1. trigonal LaNaSe2 in P-3m1: DFT (PBEsol) (remark: doubtful) electron effective mass 0.96 electron masses
2. trigonal AlGeO3 in P-31m: GW (G0W0 from r2SCAN) computed smallest direct gap 6.211 eV
3. Pd5Zn in P-62m: WC density of states within about 0.2 eV of the Fermi level 1.447 states/eV per atom
4. monoclinic Cd2Ge2P3Sb in C2: DFT (PBEsol) lowest optical phonon at the zone centre (negative if imaginary) 48.59 cm⁻¹
5. tetragonal RbIF in I4/mmm, on the lattice of CsIF: PET-MAD-S 1.6 (machine-learned potential) (remark: without LO-TO splitting) highest zone-center phonon 262 cm⁻¹
6. tetragonal Al2S2Te in I41md: r2SCAN meta-GGA formation energy -1.05 eV per atom
7. orthorhombic Li2H4O2BrI in Pmm2: r2SCAN meta-GGA (remark: without LO-TO splitting) highest zone-center phonon 3594 cm⁻¹
8. monoclinic Mg2Si2P3As in C2: PBEsol+D3 electron effective mass 0.34 electron masses